Simulation summary

zinc blende Ge<sub>0.5</sub>Si<sub>0.5</sub> in F-43m, rhenium at the germanium position (Re<sub>Ge</sub>), ordered model, charge -1, no free-carrier scattering, 1e20 defects/cm³ by PBEsol (partly with r²SCAN force constants) + T-matrix and Boltzmann transport (remark: the same calculation in r2SCAN missed its lab check on dopants that give free carriers; the real, disordered material conducts heat much less well) => average defect scattering rate of 0.5 THz phonons from mass contrast alone 0.032 ns⁻¹, average defect scattering rate of 1 THz phonons from mass contrast alone 0.71 ns⁻¹, average defect scattering rate of 1.5 THz phonons from mass contrast alone 8.1 ns⁻¹, average defect scattering rate of 2 THz phonons from mass contrast alone 120 ns⁻¹, average defect scattering rate of 3 THz phonons from mass contrast alone 32 ns⁻¹, average defect scattering rate of 4 THz phonons from mass contrast alone 32 ns⁻¹
4H-SiC in P63mc, Zr on C's site, 4H polytype, quasi-cubic (k) C site, charge +2, Zr relaxed off the site, no free-carrier scattering, 1e20 defects/cm³ by PBEsol (partly with r²SCAN force constants) + T-matrix and Boltzmann transport (remark: the same calculation in r2SCAN missed its lab check on dopants that give free carriers; from a small supercell, whose images affect the defect strongly) => average defect scattering rate of 2 THz phonons from mass contrast alone 0.81 ns⁻¹, average defect scattering rate of 3 THz phonons from mass contrast alone 5.9 ns⁻¹, average defect scattering rate of 4 THz phonons from mass contrast alone 35 ns⁻¹, average defect scattering rate of 6 THz phonons from mass contrast alone 310 ns⁻¹, average defect scattering rate of 8 THz phonons from mass contrast alone 78 ns⁻¹, average defect scattering rate of 12 THz phonons from mass contrast alone 72 ns⁻¹
c-boron nitride, germanium at the boron position (Ge<sub>B</sub>), charge +1, no free-carrier scattering, 1e20 defects/cm³ by HSE06 (partly with r²SCAN force constants) + T-matrix and Boltzmann transport (remark: the same calculation in r2SCAN missed its lab check on dopants that give free carriers; from a small supercell, whose images affect the defect strongly) => average defect scattering rate of 3 THz phonons from mass contrast alone 0.66 ns⁻¹, average defect scattering rate of 4 THz phonons from mass contrast alone 2.6 ns⁻¹, average defect scattering rate of 6 THz phonons from mass contrast alone 31 ns⁻¹, average defect scattering rate of 8 THz phonons from mass contrast alone 410 ns⁻¹, average defect scattering rate of 12 THz phonons from mass contrast alone 110 ns⁻¹, average defect scattering rate of 16 THz phonons from mass contrast alone 65 ns⁻¹
MgO (magnesium monoxide), manganese at the magnesium position (Mn<sub>Mg</sub>), neutral, 5 unpaired electrons, 1e20 defects/cm³ by r²SCAN + T-matrix and Boltzmann transport (remark: this method missed its lab check; leaves out scattering by the defect's spin or reorientation) => average defect scattering rate of 2 THz phonons from mass contrast alone 0.17 ns⁻¹, average defect scattering rate of 3 THz phonons from mass contrast alone 1.1 ns⁻¹, average defect scattering rate of 4 THz phonons from mass contrast alone 5.6 ns⁻¹, average defect scattering rate of 6 THz phonons from mass contrast alone 110 ns⁻¹, average defect scattering rate of 8 THz phonons from mass contrast alone 43 ns⁻¹, average defect scattering rate of 12 THz phonons from mass contrast alone 17 ns⁻¹
α-Ga2O3 in R-3c, In on Ga's site, neutral, 1e20 defects/cm³ by r²SCAN + T-matrix and Boltzmann transport (remark: this method missed its lab check) => average defect scattering rate of 1.5 THz phonons from mass contrast alone 0.12 ns⁻¹, average defect scattering rate of 2 THz phonons from mass contrast alone 0.47 ns⁻¹, average defect scattering rate of 3 THz phonons from mass contrast alone 5.4 ns⁻¹, average defect scattering rate of 4 THz phonons from mass contrast alone 27 ns⁻¹, average defect scattering rate of 6 THz phonons from mass contrast alone 20 ns⁻¹, average defect scattering rate of 8 THz phonons from mass contrast alone 21 ns⁻¹
wurtzite beryllium monoxide, magnesium at the beryllium position (Mg<sub>Be</sub>), charge -2, no free-carrier scattering, 1e20 defects/cm³ by r²SCAN + T-matrix and Boltzmann transport (remark: this method missed its lab check on dopants that give free carriers) => average defect scattering rate of 3 THz phonons from mass contrast alone 0.16 ns⁻¹, average defect scattering rate of 4 THz phonons from mass contrast alone 0.56 ns⁻¹, average defect scattering rate of 6 THz phonons from mass contrast alone 4.3 ns⁻¹, average defect scattering rate of 8 THz phonons from mass contrast alone 27 ns⁻¹, average defect scattering rate of 12 THz phonons from mass contrast alone 46 ns⁻¹, average defect scattering rate of 16 THz phonons from mass contrast alone 71 ns⁻¹
GaAs (gallium monoarsenide), cadmium at the gallium position (Cd<sub>Ga</sub>), charge -1, no free-carrier scattering, 1e20 defects/cm³ by HSE06 (partly with r²SCAN force constants) + T-matrix and Boltzmann transport (remark: the same calculation in r2SCAN missed its lab check on dopants that give free carriers) => average defect scattering rate of 0.5 THz phonons from mass contrast alone 0.0041 ns⁻¹, average defect scattering rate of 1 THz phonons from mass contrast alone 0.088 ns⁻¹, average defect scattering rate of 1.5 THz phonons from mass contrast alone 0.87 ns⁻¹, average defect scattering rate of 2 THz phonons from mass contrast alone 9.4 ns⁻¹, average defect scattering rate of 3 THz phonons from mass contrast alone 8.7 ns⁻¹, average defect scattering rate of 4 THz phonons from mass contrast alone 1.7 ns⁻¹
InAs (indium monoarsenide), silicon at the indium position (Si<sub>In</sub>), charge +1, no free-carrier scattering, 1e20 defects/cm³ by HSE06 (partly with r²SCAN force constants) + T-matrix and Boltzmann transport (remark: the same calculation in r2SCAN missed its lab check on dopants that give free carriers) => average defect scattering rate of 0.5 THz phonons from mass contrast alone 0.030 ns⁻¹, average defect scattering rate of 1 THz phonons from mass contrast alone 0.61 ns⁻¹, average defect scattering rate of 1.5 THz phonons from mass contrast alone 5.8 ns⁻¹, average defect scattering rate of 2 THz phonons from mass contrast alone 37 ns⁻¹
Ge (germanium), rhenium on a lattice site (Re<sub>Ge</sub>), charge -1, no free-carrier scattering, 1e20 defects/cm³ by r²SCAN + T-matrix and Boltzmann transport (remark: this method missed its lab check on dopants that give free carriers) => average defect scattering rate of 0.5 THz phonons from mass contrast alone 0.029 ns⁻¹, average defect scattering rate of 1 THz phonons from mass contrast alone 0.66 ns⁻¹, average defect scattering rate of 1.5 THz phonons from mass contrast alone 8.8 ns⁻¹, average defect scattering rate of 2 THz phonons from mass contrast alone 59 ns⁻¹, average defect scattering rate of 3 THz phonons from mass contrast alone 22 ns⁻¹, average defect scattering rate of 4 THz phonons from mass contrast alone 8.9 ns⁻¹
InP (indium monophosphide), zirconium at the indium position (Zr<sub>In</sub>), charge +1, no free-carrier scattering, 1e20 defects/cm³ by PBEsol (partly with r²SCAN force constants) + T-matrix and Boltzmann transport (remark: the same calculation in r2SCAN missed its lab check on dopants that give free carriers) => average defect scattering rate of 0.5 THz phonons from mass contrast alone 0.0025 ns⁻¹, average defect scattering rate of 1 THz phonons from mass contrast alone 0.059 ns⁻¹, average defect scattering rate of 1.5 THz phonons from mass contrast alone 0.72 ns⁻¹, average defect scattering rate of 2 THz phonons from mass contrast alone 5.2 ns⁻¹, average defect scattering rate of 3 THz phonons from mass contrast alone 1.5 ns⁻¹
ZnO (zinc monoxide), scandium at the zinc position (Sc<sub>Zn</sub>), charge +1, no free-carrier scattering, 1e20 defects/cm³ by r²SCAN + T-matrix and Boltzmann transport (remark: this method missed its lab check on dopants that give free carriers) => average defect scattering rate of 1.5 THz phonons from mass contrast alone 0.088 ns⁻¹, average defect scattering rate of 2 THz phonons from mass contrast alone 0.30 ns⁻¹, average defect scattering rate of 3 THz phonons from mass contrast alone 3.6 ns⁻¹, average defect scattering rate of 4 THz phonons from mass contrast alone 8.3 ns⁻¹
rutile tin(IV) oxide, silicon at the tin position (Si<sub>Sn</sub>), neutral, 1e20 defects/cm³ by HSE06 (partly with r²SCAN force constants) + T-matrix and Boltzmann transport (remark: the same calculation in r2SCAN missed its lab check) => average defect scattering rate of 1.5 THz phonons from mass contrast alone 0.41 ns⁻¹, average defect scattering rate of 2 THz phonons from mass contrast alone 1.3 ns⁻¹, average defect scattering rate of 3 THz phonons from mass contrast alone 7.3 ns⁻¹, average defect scattering rate of 4 THz phonons from mass contrast alone 26 ns⁻¹, average defect scattering rate of 6 THz phonons from mass contrast alone 58 ns⁻¹, average defect scattering rate of 8 THz phonons from mass contrast alone 33 ns⁻¹
AlN (aluminium nitride), sulfur at the nitrogen position (S<sub>N</sub>), charge +1, no free-carrier scattering, 1e20 defects/cm³ by PBEsol (partly with r²SCAN force constants) + T-matrix and Boltzmann transport (remark: the same calculation in r2SCAN missed its lab check on dopants that give free carriers) => average defect scattering rate of 2 THz phonons from mass contrast alone 0.062 ns⁻¹, average defect scattering rate of 3 THz phonons from mass contrast alone 0.34 ns⁻¹, average defect scattering rate of 4 THz phonons from mass contrast alone 1.2 ns⁻¹, average defect scattering rate of 6 THz phonons from mass contrast alone 12 ns⁻¹, average defect scattering rate of 8 THz phonons from mass contrast alone 18 ns⁻¹, average defect scattering rate of 12 THz phonons from mass contrast alone 15 ns⁻¹
C (carbon) in Fd-3m, vanadium on a lattice site, charge -1, 2 unpaired electrons, no free-carrier scattering, 1e20 defects/cm³ by HSE06 (partly with r²SCAN force constants) + T-matrix and Boltzmann transport (remark: the same calculation in r2SCAN missed its lab check on dopants that give free carriers; leaves out scattering by the defect's spin or reorientation; from a small supercell, whose images affect the defect strongly) => average defect scattering rate of 4 THz phonons from mass contrast alone 0.51 ns⁻¹, average defect scattering rate of 6 THz phonons from mass contrast alone 3.6 ns⁻¹, average defect scattering rate of 8 THz phonons from mass contrast alone 20 ns⁻¹, average defect scattering rate of 12 THz phonons from mass contrast alone 340 ns⁻¹, average defect scattering rate of 16 THz phonons from mass contrast alone 100 ns⁻¹, average defect scattering rate of 24 THz phonons from mass contrast alone 73 ns⁻¹
ZnInGaO<sub>4</sub> (IGZO) in R3m, aluminum at the gallium position (Al<sub>Ga</sub>), ordered model, neutral, 1e20 defects/cm³ by HSE06 (partly with r²SCAN force constants) + T-matrix and Boltzmann transport (remark: the same calculation in r2SCAN missed its lab check; the real, disordered material conducts heat much less well) => average defect scattering rate of 0.5 THz phonons from mass contrast alone 0.0020 ns⁻¹, average defect scattering rate of 1 THz phonons from mass contrast alone 0.030 ns⁻¹, average defect scattering rate of 1.5 THz phonons from mass contrast alone 0.15 ns⁻¹, average defect scattering rate of 2 THz phonons from mass contrast alone 0.42 ns⁻¹, average defect scattering rate of 3 THz phonons from mass contrast alone 0.63 ns⁻¹, average defect scattering rate of 4 THz phonons from mass contrast alone 2.8 ns⁻¹
α-aluminum(III) oxide, silicon at the aluminum position (Si<sub>Al</sub>), charge +1, no free-carrier scattering, 1e20 defects/cm³ by r²SCAN + T-matrix and Boltzmann transport (remark: this method missed its lab check on dopants that give free carriers) => average defect scattering rate of 2 THz phonons from mass contrast alone 0.00012 ns⁻¹, average defect scattering rate of 3 THz phonons from mass contrast alone 0.00066 ns⁻¹, average defect scattering rate of 4 THz phonons from mass contrast alone 0.0023 ns⁻¹, average defect scattering rate of 6 THz phonons from mass contrast alone 0.019 ns⁻¹, average defect scattering rate of 8 THz phonons from mass contrast alone 0.12 ns⁻¹, average defect scattering rate of 12 THz phonons from mass contrast alone 0.19 ns⁻¹
AlAs (aluminium arsenide), lanthanum at the aluminum position (La<sub>Al</sub>), neutral, 1e20 defects/cm³ by PBEsol (partly with r²SCAN force constants) + T-matrix and Boltzmann transport (remark: the same calculation in r2SCAN missed its lab check; from a small supercell, whose images affect the defect strongly) => average defect scattering rate of 0.5 THz phonons from mass contrast alone 0.048 ns⁻¹, average defect scattering rate of 1 THz phonons from mass contrast alone 1.2 ns⁻¹, average defect scattering rate of 1.5 THz phonons from mass contrast alone 18 ns⁻¹, average defect scattering rate of 2 THz phonons from mass contrast alone 110 ns⁻¹, average defect scattering rate of 3 THz phonons from mass contrast alone 30 ns⁻¹, average defect scattering rate of 4 THz phonons from mass contrast alone 27 ns⁻¹
Si (elemental silicon), niobium on a lattice site (Nb<sub>Si</sub>), charge +1, Nb relaxed off the site, no free-carrier scattering, 1e20 defects/cm³ by r²SCAN + T-matrix and Boltzmann transport (remark: this method missed its lab check on dopants that give free carriers) => average defect scattering rate of 1 THz phonons from mass contrast alone 0.16 ns⁻¹, average defect scattering rate of 1.5 THz phonons from mass contrast alone 1.0 ns⁻¹, average defect scattering rate of 2 THz phonons from mass contrast alone 4.7 ns⁻¹, average defect scattering rate of 3 THz phonons from mass contrast alone 130 ns⁻¹, average defect scattering rate of 4 THz phonons from mass contrast alone 94 ns⁻¹, average defect scattering rate of 6 THz phonons from mass contrast alone 51 ns⁻¹
zinc blende boron monophosphide, sulfur at the phosphorus position (S<sub>P</sub>), charge +1, no free-carrier scattering, 1e20 defects/cm³ by r²SCAN + T-matrix and Boltzmann transport (remark: this method missed its lab check on dopants that give free carriers) => average defect scattering rate of 1.5 THz phonons from mass contrast alone 4.2e-05 ns⁻¹, average defect scattering rate of 2 THz phonons from mass contrast alone 0.00014 ns⁻¹, average defect scattering rate of 3 THz phonons from mass contrast alone 0.00075 ns⁻¹, average defect scattering rate of 4 THz phonons from mass contrast alone 0.0027 ns⁻¹, average defect scattering rate of 6 THz phonons from mass contrast alone 0.022 ns⁻¹, average defect scattering rate of 8 THz phonons from mass contrast alone 0.13 ns⁻¹
zinc-blende GaSb in F-43m, In on Ga's site, neutral, 1e20 defects/cm³ by HSE06 (partly with r²SCAN force constants) + T-matrix and Boltzmann transport (remark: the same calculation in r2SCAN missed its lab check) => average defect scattering rate of 0.5 THz phonons from mass contrast alone 0.0073 ns⁻¹, average defect scattering rate of 1 THz phonons from mass contrast alone 0.19 ns⁻¹, average defect scattering rate of 1.5 THz phonons from mass contrast alone 4.3 ns⁻¹, average defect scattering rate of 2 THz phonons from mass contrast alone 8.3 ns⁻¹, average defect scattering rate of 3 THz phonons from mass contrast alone 1.1 ns⁻¹
GaN (gallium mononitride), molybdenum at the gallium position (Mo<sub>Ga</sub>), charge +1, 2 unpaired electrons, no free-carrier scattering, 1e20 defects/cm³ by PBEsol (partly with r²SCAN force constants) + T-matrix and Boltzmann transport (remark: the same calculation in r2SCAN missed its lab check on dopants that give free carriers; leaves out scattering by the defect's spin or reorientation; from a small supercell, whose images affect the defect strongly) => average defect scattering rate of 1 THz phonons from mass contrast alone 0.0072 ns⁻¹, average defect scattering rate of 1.5 THz phonons from mass contrast alone 0.039 ns⁻¹, average defect scattering rate of 2 THz phonons from mass contrast alone 0.14 ns⁻¹, average defect scattering rate of 3 THz phonons from mass contrast alone 1.2 ns⁻¹, average defect scattering rate of 4 THz phonons from mass contrast alone 9.8 ns⁻¹, average defect scattering rate of 6 THz phonons from mass contrast alone 9.9 ns⁻¹
zinc-blende GaP in F-43m, W on Ga's site, charge -1, no free-carrier scattering, 1e20 defects/cm³ by PBEsol (partly with r²SCAN force constants) + T-matrix and Boltzmann transport (remark: the same calculation in r2SCAN missed its lab check on dopants that give free carriers; from a small supercell, whose images affect the defect strongly) => average defect scattering rate of 0.5 THz phonons from mass contrast alone 0.032 ns⁻¹, average defect scattering rate of 1 THz phonons from mass contrast alone 0.78 ns⁻¹, average defect scattering rate of 1.5 THz phonons from mass contrast alone 11 ns⁻¹, average defect scattering rate of 2 THz phonons from mass contrast alone 130 ns⁻¹, average defect scattering rate of 3 THz phonons from mass contrast alone 27 ns⁻¹
cubic boron monoarsenide, phosphorus at the boron position (P<sub>B</sub>), charge +2, no free-carrier scattering, 1e20 defects/cm³ by HSE06 (partly with r²SCAN force constants) + T-matrix and Boltzmann transport (remark: the same calculation in r2SCAN missed its lab check on dopants that give free carriers; from a small supercell, whose images affect the defect strongly) => average defect scattering rate of 1.5 THz phonons from mass contrast alone 0.016 ns⁻¹, average defect scattering rate of 2 THz phonons from mass contrast alone 0.054 ns⁻¹, average defect scattering rate of 3 THz phonons from mass contrast alone 0.35 ns⁻¹, average defect scattering rate of 4 THz phonons from mass contrast alone 1.9 ns⁻¹, average defect scattering rate of 6 THz phonons from mass contrast alone 4.4 ns⁻¹, average defect scattering rate of 8 THz phonons from mass contrast alone 1.2 ns⁻¹